DFT results

cubic Zr₄MoNi (F-43m)
functional: r2SCAN
closest Zr–Ni contact distance: 2.59 angstrom
shortest Mo–Mo distance: 2.88 angstrom
closest Zr–Mo contact distance: 2.95 angstrom

monoclinic C₁₀H₁₈O₂ (C2)
functional: r2SCAN+rVV10
closest H–O contact distance: 0.99 angstrom
closest C–H contact distance: 1.09 angstrom
shortest C–C distance: 1.34 angstrom

tetragonal Hf₄Ir₅Zn (P4/mmm)
functional: r2SCAN
closest Hf–Ir contact distance: 2.74 angstrom
closest Ir–Zn contact distance: 2.74 angstrom

Sc2Ni6B (R-3m)
functional: r2SCAN
closest Ni–B contact distance: 1.97 angstrom
closest Sc–Ni contact distance: 2.62 angstrom

orthorhombic SrYCuTeS₂ (Cmcm)
functional: r2SCAN+rVV10
closest Cu–S contact distance: 2.32 angstrom
closest Cu–Te contact distance: 2.61 angstrom
closest Y–S contact distance: 2.75 angstrom
closest Sr–S contact distance: 3.03 angstrom

orthorhombic Cu₂MgF₆ (Pnnm)
functional: r2SCAN+U
closest Cu–F contact distance: 1.89 angstrom
closest Mg–F contact distance: 1.97 angstrom

tetragonal YCm₄N₅ (I4/m)
functional: r2SCAN
closest Y–N contact distance: 2.47 angstrom
closest curium–nitrogen separation: 2.50 angstrom

SnSbSe4 (C2/m)
functional: r2SCAN+rVV10
closest Sn–Se contact distance: 2.72 angstrom
closest Sb–Se contact distance: 2.77 angstrom

triclinic C₁₅H₁₉AgBrN₃O (P-1)
functional: r2SCAN+rVV10
closest C–H contact distance: 1.08 angstrom
closest C–O contact distance: 1.22 angstrom
closest C–N contact distance: 1.30 angstrom
shortest C–C distance: 1.39 angstrom
closest Ag–C contact distance: 2.08 angstrom
closest Ag–Br contact distance: 2.52 angstrom

orthorhombic BaPt₂Ge (Pnma)
functional: r2SCAN
closest Pt–Ge contact distance: 2.46 angstrom
closest Ba–Pt contact distance: 3.28 angstrom

tetragonal Ni₄Cu₃Si (I4/mmm)
functional: r2SCAN
closest Ni–Cu contact distance: 2.39 angstrom
closest Ni–Si contact distance: 2.39 angstrom

AlH3 (Fd-3m)
functional: r2SCAN
closest Al–H contact distance: 1.71 angstrom